Computed values

With PBEsol, we obtain for In2CN2O2 in P-3m1 a lowest Γ-point phonon frequency excluding acoustic modes (imaginary reported as negative) of 94.84 cm^-1.